the aqueous cleavage of the Ge-O bond of Ge(OH)3-OSiH3 (a cluster model of SiGe's oxide) by HF2⁻ (1 further explicit water, etchant at 1 mol/L, associative path) was studied in ωB97M-V/C-PCM//B3LYP-D4 (remark: this method missed its lab check; the change with temperature is unreliable; with so few waters the barrier may be far off), where its log10 of the Eyring rate constant per bond (s⁻¹) at 80 °C and 1 M etchant equals 8.4.
Within LAK on r2SCAN geometries, indium-doped diamond (Fd-3m, 1.56% of C sites substituted, 2.8×10²¹ cm⁻³) (non-SOC calculation, ordered array of neutral impurities, host at its undoped r2SCAN lattice constants) (remark: not checked against measurements; the valence band edge is ill-defined) is found to have a shift due to doping of the lowest-energy majority-spin level arising from the splitting of the valence band maximum (VBM) of -0.780 eV, a spectral wt. (lowest VB-edge sublevel, maj. spin) of 55 %, a doping-induced energy shift of the second-lowest VBM sublevel, majority spin of 1.077 eV and a majority-spin spectral weight carried by the second-lowest level arising from the splitting of the valence band maximum (VBM) of 39 %.
Ta substituting for one Si atom in the top layer of the Co/Si-terminated CoSi2(110) surface was studied in r2SCAN+rVV10 on rescaled rev-vdW-DF2 geometries (remark: the same calculation in rev-vdW-DF2 missed its lab check on pure metals), where its E_f(Ta_Si) with respect to solid Ta and Si equals 1.08 eV and its E_seg (vs. equivalent site 3.8 Å deep, negative when this site is preferred) equals 0.46 eV.
aqueous Si-Si bond oxidation by H2O2 with added NH3 in the SiH2F-SiH3 cluster used to model silicon (3 extra waters included explicitly, relative to the preassociated etchant at 1 M, multistep oxidation path) was studied in ωB97M-V/SMD//B3LYP-D4 (remark: this method missed its lab check), where its activation free energy at 25 °C (largest rise from the reactants or any earlier minimum) equals 33.4 kJ mol⁻¹ and its log10 of the Eyring rate constant per bond (s⁻¹) at 25 °C and 1 M preassociated etchant equals 6.9.
Within r2SCAN+rVV10, initially bare anatase TiO2(001), after replacing 10.9 O per nm² by 2 F each (1.28 nm² cell) (remark: a rebuilt layer, which a real surface needn't reach; the starting surface has a lower form) is found to have a mean net atomic charge (Bader) of added F with 1 Ti neighbors of -0.57 e and a mean length of the F-Ti bonds formed by added F with Ti coordination number 1 of 1.741 Å.
Within transition-state theory on rev-vdW-DF2 with r2SCAN+rVV10's prefactor, a single Hf adatom on one-layer MoTe2 (remark: the same calculation in r2SCAN+rVV10 missed its lab check on barriers; the adatom is metastable, as it's lower once it enters or rearranges the surface; assumes that the spin changes freely along the path) is found to have a per-path rate constant for hopping in the lowest-barrier direction at 25 °C of 36 s⁻¹, a per-path rate constant for hopping in the lowest-barrier direction at 100 °C of 5700 s⁻¹, a per-path rate constant for hopping in the lowest-barrier direction at 250 °C of 1.8e+06 s⁻¹ and a per-path rate constant for hopping in the lowest-barrier direction at 400 °C of 4.5e+07 s⁻¹.
Within DFT (r2SCAN), vacancy-mediated migration of Ir in Al2 Au1 (space group Fm-3m) (on the Al sublattice, in a pair with one Al vacancy) (remark: not checked against measurements) is found to have an impurity–vacancy binding energy (positive if attractive) of 1.48 eV.
The band of the antisymmetric deformation of CH3 bonded to N (the higher in wavenumber of 2 such; 2 modes per cell) at the reacting site after the step SiMe3(NMe2) → SiMe3* + NMe2* on bare Ag(111) (1.2 nm² cell) was studied in r2SCAN+rVV10 (remark: such values missed their lab check in r2SCAN+rVV10; the product may have lower forms), where its lower end of the band's harmonic frequency range equals 1467 cm-1 and its harmonic wavenumber of the highest mode in the band equals 1481 cm-1.
Within all-electron r2SCAN ΔSCF on r2SCAN+rVV10 geometries, an N atom (bonded to N and 2 C) of gaseous 1,1-dimethylhydrazine (Me2NNH2) (gas phase, single molecule) is found to have a XPS chemical shift of N 1s vs. N bonded to 3 H in NH3(g) of 0.05 eV.
interstitial H near the Al2O3/Al0.25Ga0.75N(0001) interface (4.6 Å into amorphous Al2O3 from interface 2, N face (000-1) of Al0.25Ga0.75N against Al2O3, bonded to 1 O at charge +1 and to 1 Al at charge -1) was studied in hybrid DFT (HSE06) (remark: one site in one model; shallow levels aren't counted; its depth differs with its charge), where its stable charge state at the VBM of Al0.25Ga0.75N equals 1 e and its stable charge state for the Fermi level at the Al0.25Ga0.75N conduction band minimum equals -1 e.
Ca replacing Hf (Ca_Hf) in monoclinic HfO2 (space group P21/c) (charge -1, spin 1/2, about C1 symmetry, nucleus: O with 3 Hf at 2.04 to 2.19 Å, 2.74 Å from the atom with the most spin) was studied in hybrid DFT (HSE06) (remark: this charge is never the stable one), where its ¹⁷O HFC principal value Aii (lowest in magnitude) equals -1.34 MHz, its ¹⁷O HFC principal value Aii (second largest in magnitude) equals -1.75 MHz, its largest-magnitude principal value of the ¹⁷O hyperfine tensor equals -24.8 MHz and its core correction A1c to the ¹⁷O Fermi-contact hyperfine coupling equals 6.42 MHz.
the gas-phase dissociative electron attachment e⁻ + Nb(SiH3)F4 → NbF4 + SiH3⁻ was studied in CCSD(T)//ωB97X-D3(BJ) (remark: not checked against measurements), where its thermodynamic threshold (T = 0 K) equals 0.44 eV.
Within rev-vdW-DF2 on r2SCAN+rVV10 geometries, the reaction Si-O + H2S → Si-SH + H-O of one molecule with one Si-O bond in methyl-terminated OSG (SiCOH) with Me/Si ≈ 0.33 (Si30C10O55H30 cell) (lowest among the bonds of this kind examined) (remark: the same calculation in r2SCAN+rVV10 missed its lab check on reaction energies; the glass is a bond-switching model) is found to have a ΔrE relative to the infinitely separated molecule and glass, negative if exoergic of -0.05 eV.
An O atom (neighbours Ga at 1.86 Å (which has 4 O), Zn at 1.89 Å (4 O), In at 2.15 Å (6 O)) in amorphous In-Ga-Zn oxide (In:Ga:Zn = 2:1:3) (defect-free, quenched sample 6, 1 eV broadening, energy scale calibrated to ZnO's measured peak) was studied in r2SCAN with half a core hole (remark: such values missed their lab check; a learned potential made the glass), where its X-ray absorption onset E_onset at the O K edge (0.25 Mb criterion) equals 532.32 eV, its centroid energy of the O K-edge absorption spectrum between 528 and 548 eV equals 538.40 eV, its E_peak (O K-edge XAS, peak 1 of 2) equals 534.9 eV and its O K-edge photoabsorption peak location (no. 2 of 2) equals 536.9 eV.
the reaction (CH3)2NNH2* → CH3N(CH2)NH2* + H* on Ru(0001) precovered with 1.3 PhEt per nm² (1.59 nm² cell, PhEt: ethylbenzene) was studied in harmonic transition-state theory on rev-vdW-DF2 (remark: this method missed its lab check on clean surfaces' barriers; may be too fast, as any rise to the separated fragments isn't counted), where its log10 of the forward rate constant in s⁻¹ at 200 °C equals 6.3, its log10 of the forward rate constant in s⁻¹ at 300 °C equals 7.4 and its log10 of the forward rate constant in s⁻¹ at 400 °C equals 8.2.
The etch step *GeF + *O + HF(g) + HF(g) → *GeF-F + *O-H + HF(g) (HF splitting its H-F bond over GeF and O, with a second HF as the proton's relay) on fluorine-terminated rutile GeO2(110), terminal F 5.6 nm⁻², bridging F 5.6 nm⁻² (1.07 nm² slab model) was studied in r2SCAN+rVV10 (remark: other bonds change too; sensitive to the slab's thickness), where its Ge-F distance at the transition state (a bond that the reaction forms) equals 1.90 Å, its F-H distance at the transition state (a bond that the reaction forms) equals 1.05 Å, its O-H distance at the transition state (a bond that the reaction forms) equals 1.19 Å, its F-H distance at the TS (shorter of the two bonds cleaved) equals 1.22 Å, its transition-state F-H bond length, longer of the two bonds broken equals 1.28 Å and its lower limit of the transition-state imaginary vibrational frequency equals 642 cm-1.